Computed values

tetragonal Ti12AgZn3 in P4/mmm, no. 123, Cu_{Zn} (site 2 of 2), substitution level 1/6 by HSE → density of states within about 0.4 eV of the Fermi level 0.909 states/eV per atom
trigonal ZrTa2Pt2Se10 in P-3m1, no. 164, V_{Se}^0 (site 5 of 5), 45-atom supercell, elemental reference states by r2SCAN+D3(BJ) → defect formation energy 2.06 eV
tetragonal Ag2WSe4 in I-42m, no. 121, sheet, layer count 2 by vdW-DF3-opt1 → ionization energy 5.28 eV
MgSiO3 post-perovskite in Cmcm, (110) surface, 5.2 Å film by HSE → electron affinity 2.47 eV